Task: estimate the DFT (LDA) result for Ca- and Nb-codoped o-HfO2 (Pca2₁), Ca at 6.25% and Nb at 12.5% of the cation sublattice (stress-free, one quasi-random Hf26Nb4Ca2O64 cell) (remark: not checked against measurements).
Answer: Hill bulk modulus, B_H 226 GPa and G_VRH 109 GPa

Task: estimate the DFT-HSE06 result for La,Sc-codoped polar orthorhombic (Pca2_1) ZrO2 with La on 3.12% and Sc on 3.12% of the cation sites and compensating vacancies on 1.56% of the O sites (stress-free, one quasi-random Zr30LaScO63 cell) (remark: not checked against measurements).
Answer: Hill bulk modulus, B_H 198 GPa and G_VRH 101 GPa

Q: What does DFT-r2SCAN give for Pca21-phase Hf0.5Zr0.5O2 with magnesium on 3.12% of its cation sites, 1.56% of its O sites vacant to compensate and a further 1.56% vacant without compensation (stress-free, one quasi-random Zr16Hf15MgO62 cell) (remark: not checked against measurements)?
A: The Hill bulk modulus, B_H is 198 GPa and the G_VRH is 101 GPa.

Task: estimate the r²SCAN+rVV10 result for monoclinic (P21/c) HfO2 with Y on 6.25% of the cation sites and V on 6.25% of the cation sites (stress-free, one quasi-random Hf28Y2V2O64 cell) (remark: not checked against measurements).
Answer: Hill bulk modulus, B_H 182 GPa and G_VRH 88 GPa

Q: What does DFT-r2SCAN give for polar orthorhombic (Pca21) HfO2 with N on 3.12% of the anion sites and H on 3.12% of the anion sites (stress-free, Hf32O60N2H2 cell) (remark: not checked against measurements)?
A: The Hill bulk modulus, B_H is 223 GPa and the G_VRH is 115 GPa.

Q: What does DFT-HSE06 give for polar Pca2₁ Hf0.75Zr0.25O2 containing Y on 12.5% of cation sites together with compensating O-site vacancies on 3.12% of O sites (stress-free, one quasi-random Hf21Zr7Y4O62 cell) (remark: not checked against measurements)?
A: The Hill bulk modulus, B_H is 203 GPa and the G_VRH is 92 GPa.

Q: What does DFT-PBEsol give for polar Pca2₁ Hf0.5Zr0.5O2 containing Ho on 18.8% of cation sites together with compensating O-site vacancies on 4.69% of O sites (stress-free, one quasi-random Hf13Zr13Ho6O61 cell) (remark: not checked against measurements; the polar phase is strongly distorted; a more distorted form of the stress-free polar phase is lower)?
A: The Hill bulk modulus, B_H is 185 GPa and the G_VRH is 74 GPa.

Q: What does DFT-PBEsol give for polar Pca2₁ ZrO2 containing Pr on 12.5% of cation sites together with compensating O-site vacancies on 3.12% of O sites (stress-free, one quasi-random Zr28Pr4O62 cell) (remark: not checked against measurements; the polar phase is strongly distorted)?
A: The Hill bulk modulus, B_H is 190 GPa and the G_VRH is 80 GPa.

Task: estimate the r²SCAN+rVV10 result for tetragonal (P42/nmc) ZrO2 with Y on 6.25% of the cation sites and Cl on 3.12% of the anion sites (stress-free, one quasi-random Zr30Y2O62Cl2 cell) (remark: not checked against measurements; the tetragonal cell is distorted, and is tetragonal only on average).
Answer: Hill bulk modulus, B_H 175 GPa and G_VRH 48 GPa